Computed values

With HSE06, we obtain for Cl2 Pt1 S1 in P-1 a theoretical minimum direct band gap of 2.894 eV. Calculations on Ga1 P1 Si1 Sr2 in P2<sub>1</sub>/m with HSEsol yield a theoretical minimum direct band gap of 0.998 eV. Calculations on K2CdGeTe4 in I-42m with PBEsol yield a theoretical minimum direct band gap of 0.492 eV. Calculations on Ba1 Ni1 O3 in P6<sub>3</sub>mc (biaxially strained by +0.75% in the (0001) plane) with DSH yield a theoretical minimum direct band gap of 4.030 eV. With r2SCAN, we obtain for RbAuCl4 in P21/c a theoretical minimum direct band gap of 1.668 eV. Calculations on Cd1 Mg1 S3 Zn1 in P6<sub>3</sub>mc with HSE06 yield a theoretical minimum direct band gap of 2.882 eV and a direction-averaged hole mass m<sub>h</sub> (harmonic mean) of 0.674 m_e. Calculations on cristobalite-like GeSe<sub>2</sub> in I-42d with B3PW91 yield a theoretical minimum direct band gap of 3.091 eV. In the lab, GeSe2 (P21/c) shows a band gap of 2.5 eV (crystalline). Calculations on Ca1 Sb4 in P2<sub>1</sub>/c with HSE06 yield a theoretical minimum direct band gap of 1.086 eV. Calculations on In1 N8 Sc1 Y6 in C2/m with r2SCAN yield a theoretical minimum direct band gap of 1.112 eV. Calculations on Bi4 Ge1 Se7 in P-3m1 with rev-vdW-DF2 yield a theoretical minimum direct band gap of 0.249 eV. Calculations on C<sub>14</sub>H<sub>14</sub>N<sub>4</sub>S<sub>4</sub> in P-1 with HSE06+D3(BJ) yield a theoretical minimum direct band gap of 0.678 eV. Calculations on C<sub>22</sub>H<sub>12</sub>Se<sub>2</sub> in P1 with LDA yield a theoretical minimum direct band gap of 1.135 eV. With HSE06, we obtain for C<sub>4</sub>H<sub>7</sub>I<sub>2</sub>NO<sub>2</sub> in Cc a theoretical minimum direct band gap of 3.277 eV. Calculations on C2H6IN in Pbca with r²SCAN+D3(BJ) yield a theoretical minimum direct band gap of 2.319 eV. With r2SCAN, we obtain for BaSrLaTaO6 in Cm (+1.5% uniaxial strain along [001]) a theoretical minimum direct band gap of 4.332 eV. Calculations on S3 Ti1 in P2<sub>1</sub>/m (+1.8% [100]/[010] shear strain) with MGGAC yield a theoretical minimum direct band gap of 0.670 eV. Experimentally, unstrained S3 Ti1 (P21/m) has a band gap of 1.3 eV.